Simulation summary

Ga2B3N3P2 (Cm) was studied in PBE, where its enthalpy of formation equals -0.30 eV per atom.
Al4C2Si (R3m) was studied in PET-MAD-S 1.6 (machine-learned potential) (remark: doubtful: it relaxed to a cell whose proportions differ from the given one's by over 8%), where its enthalpy of formation equals 0.13 eV per atom.
Ga3PAs2 (Cm) was studied in PBE, where its enthalpy of formation equals -0.37 eV per atom.
Within r2SCAN, Mg3AlGaO6 (R3m) (remark: doubtful: it includes the strain energy of another functional's geometry) is found to have an enthalpy of formation of -2.75 eV per atom.
Within r2SCAN, ordered Mg0.4Hg0.6O (Imm2) (remark: doubtful) is found to have an enthalpy of formation of -1.30 eV per atom.
Within PBE, TaRuO4 (Cmmm) is found to have an enthalpy of formation of -1.88 eV per atom.
CoCu2Al (R-3m) was studied in r2SCAN+rVV10 (remark: doubtful: it includes the strain energy of another functional's geometry), where its enthalpy of formation equals 0.05 eV per atom.
ZrGeO4 (zirconium germanate) (Cmmm) was studied in TPSS, where its enthalpy of formation equals -2.49 eV per atom.
AgHf2Sb3 (P-4m2) was studied in PBEsol, where its enthalpy of formation equals -0.38 eV per atom.
La2NiLiSb4 (P-4m2) was studied in PBE, where its enthalpy of formation equals -0.83 eV per atom.
ZrCo6Ge3Si3 (P-6m2) was studied in LAK (remark: doubtful: it includes the strain energy of another functional's geometry), where its enthalpy of formation equals -0.15 eV per atom.
Within vdW-DF-cx, ordered Zr0.5Ti0.5Nb2Si6 (P2) (remark: doubtful: it includes the strain energy of another functional's geometry) is found to have an enthalpy of formation of -0.62 eV per atom.
Sr2HfNbO6 (I4/m) was studied in WC, where its enthalpy of formation equals -3.37 eV per atom.
NaCl-type tin monophosphide was studied in PBEsol, where its enthalpy of formation equals -0.08 eV per atom.
Within LAK, AgCuAu (I4mm) is found to have an enthalpy of formation of -0.01 eV per atom.
Within rev-vdW-DF2, TaWS2Te2 (Cm) is found to have an enthalpy of formation of -0.59 eV per atom.